First-principles data

* Sr3CuFe2O8 (space group Pmm2): r²SCAN+U D_calc 5.53 g cm⁻³, formation energy with respect to competing phases 22 meV/atom, total DOS at the Fermi energy 0.10 per eV per atom
* SbO2(OH) (space group P21/c): r²SCAN D_calc 5.00 g cm⁻³, formation energy with respect to competing phases 7 meV/atom, cohesive energy per atom 3.98 eV/atom
* stannite-type Ag2FeSnS4: r²SCAN D_calc 4.71 g cm⁻³, formation energy with respect to competing phases 26 meV/atom, cohesive energy per atom 3.57 eV/atom; vs observed: density 4.77 g/cm³ (hocartite, calculated for ideal formula, X-ray cell)
* V2GeN (space group P63/mmc): r²SCAN D_calc 6.58 g cm⁻³, formation energy with respect to competing phases 50 meV/atom, cohesive energy per atom 5.31 eV/atom, total DOS at the Fermi energy 0.42 per eV per atom
* AgCrF6 (space group P-1): r²SCAN D_calc 4.41 g cm⁻³, formation energy with respect to competing phases -33 meV/atom, cohesive energy per atom 3.67 eV/atom
* K2Pb2O3 (space group I213): r²SCAN+rVV10 D_calc 6.17 g cm⁻³, formation energy with respect to competing phases -56 meV/atom, cohesive energy per atom 3.82 eV/atom; vs observed: density 5.98 g/cm³ (cubic)
* MnFe3 (space group Pm-3n): r²SCAN D_calc 7.56 g cm⁻³, formation energy with respect to competing phases 123 meV/atom, cohesive energy per atom 4.18 eV/atom, total DOS at the Fermi energy 0.35 per eV per atom
* titanium tritelluride (space group P21/m): r²SCAN+D4 D_calc 6.50 g cm⁻³, formation energy with respect to competing phases 45 meV/atom, total DOS at the Fermi energy 0.34 per eV per atom
* TmCo2Ga3 (space group Cmcm): r²SCAN D_calc 9.01 g cm⁻³, formation energy with respect to competing phases 45 meV/atom, total DOS at the Fermi energy 0.48 per eV per atom
* ScGaO3 (space group P63cm): r²SCAN D_calc 4.97 g cm⁻³, formation energy with respect to competing phases -1 meV/atom, cohesive energy per atom 6.05 eV/atom
* HfNb2P (space group Cmcm): r²SCAN D_calc 9.43 g cm⁻³, formation energy with respect to competing phases 3 meV/atom, total DOS at the Fermi energy 0.40 per eV per atom
* SrRh2As2 (space group I4/mmm): r²SCAN D_calc 7.38 g cm⁻³, formation energy with respect to competing phases 8 meV/atom, cohesive energy per atom 4.57 eV/atom, total DOS at the Fermi energy 0.60 per eV per atom
* Cu2ZnGeTeS3 (space group Cm): r²SCAN+rVV10 D_calc 5.03 g cm⁻³, formation energy with respect to competing phases 50 meV/atom, cohesive energy per atom 3.65 eV/atom
* Ag2HgSnTe4 (space group I-42m): r²SCAN D_calc 6.38 g cm⁻³, formation energy with respect to competing phases -9 meV/atom, cohesive energy per atom 2.50 eV/atom, total DOS at the Fermi energy 0.01 per eV per atom
* TbPdAs (space group Pnma): r²SCAN D_calc 9.76 g cm⁻³, formation energy with respect to competing phases -4 meV/atom, total DOS at the Fermi energy 0.02 per eV per atom
* cubic potassium perchlorate: r²SCAN+rVV10 D_calc 2.30 g cm⁻³, formation energy with respect to competing phases 75 meV/atom, cohesive energy per atom 3.00 eV/atom; vs observed: density 2.177 g/cm³ (cubic, 613 K, X-ray density, X-ray powder diffraction)
* LaNiIn4 (space group Cmcm): r²SCAN+rVV10 D_calc 8.04 g cm⁻³, formation energy with respect to competing phases -22 meV/atom, cohesive energy per atom 3.79 eV/atom, total DOS at the Fermi energy 0.37 per eV per atom
* Tl6WO12 (space group R-3): r²SCAN+rVV10 D_calc 10.36 g cm⁻³, formation energy with respect to competing phases -14 meV/atom, cohesive energy per atom 4.12 eV/atom
* Li2MgSiSe4 (space group I-42m): r²SCAN+rVV10 D_calc 3.44 g cm⁻³, formation energy with respect to competing phases 15 meV/atom, cohesive energy per atom 3.70 eV/atom
* Ba2Tl3Sn (space group Cm): r²SCAN D_calc 8.06 g cm⁻³, formation energy with respect to competing phases 31 meV/atom, cohesive energy per atom 2.80 eV/atom, total DOS at the Fermi energy 0.51 per eV per atom
* Fe4Co5 (space group I4/mmm): r²SCAN D_calc 8.41 g cm⁻³, formation energy with respect to competing phases 51 meV/atom, cohesive energy per atom 4.84 eV/atom, total DOS at the Fermi energy 0.60 per eV per atom
* InZr4Se8 (space group R-3m): r²SCAN+rVV10 D_calc 5.15 g cm⁻³, formation energy with respect to competing phases 21 meV/atom, cohesive energy per atom 5.13 eV/atom, total DOS at the Fermi energy 0.32 per eV per atom
* Cu3RuO6 (space group R-3): r²SCAN D_calc 6.40 g cm⁻³, formation energy with respect to competing phases 79 meV/atom, cohesive energy per atom 4.26 eV/atom, total DOS at the Fermi energy 0.29 per eV per atom
* Er2TeSe (space group R-3m): r²SCAN+rVV10 D_calc 8.93 g cm⁻³, formation energy with respect to competing phases 33 meV/atom, total DOS at the Fermi energy 0.34 per eV per atom